First-principles data

| Compound | Functional | Remark | Result |
|---|---|---|---|
| interface of AlGaN (Al content 68.75%) with aluminum nitride, coherently strained to (0001)-oriented Al$_{0.75}$Ga$_{0.25}$N | HSE06 + spin-orbit coupling | - | conduction band offset E$_{c}$(second layer) − E$_{c}$(first layer) 0.555 eV; theoretical bandgap of the first layer 4.759 eV; theoretical bandgap of the second layer 5.496 eV |
| a-P$_{0.8}$Hf$_{0.2}$O$_{2.4}$ on a gallium nitride substrate | r²SCAN with hybrid band edges | a learned potential made the glass | hole barrier height 1.113 eV |
| F$\bar{4}$3m aluminum arsenide (100) covered by I4/mmm barium peroxide (001) | r²SCAN+rVV10 with HSE06 band edges | - | valence band offset E$_{v}$(film) − E$_{v}$(substrate) -0.59 eV; conduction band offset E$_{c}$(film) − E$_{c}$(substrate) 1.28 eV |
| P4$_{1}$2$_{1}$2 tellurium dioxide (100) contacted by P$\bar{3}$1m ditantalum nitride (0001) | r²SCAN+rVV10 with HSE06 band edges | this method failed a lab check: a barrier's change between two metals on one substrate | n-type barrier height 1.20 eV; p-type barrier height 2.93 eV |
| R$\bar{3}$c neodymium aluminate (10$\bar{1}$4)/P$\bar{4}$m2 CdZnTe$_{2}$(100) [zincblende (110)] stack | r²SCAN+rVV10 | - | work of separation W$_{sep}$ 0.77 J/m2; shortest nearest-neighbor distance across the interface 1.96 Å; interfacial dipole -0.65 eV |
| P63/mmc BN(0001) on C2/c ZnSiO3(110) | r²SCAN+rVV10 with HSE06 band edges | - | valence band offset E$_{v}$(film) − E$_{v}$(substrate) 2.96 eV; conduction band offset E$_{c}$(film) − E$_{c}$(substrate) 2.93 eV |
| chromium(110)/sodium tantalate (120) interface | r²SCAN+rVV10 | - | separation between the metal and substrate slabs 1.22 Å |
| Ia$\bar{3}$ lanthanum oxide (110) covered by I4/mcm strontium disulfide (100) | r²SCAN+rVV10 with HSE06 band edges | - | valence band offset E$_{v}$(film) − E$_{v}$(substrate) 2.10 eV; conduction band offset E$_{c}$(film) − E$_{c}$(substrate) -0.43 eV |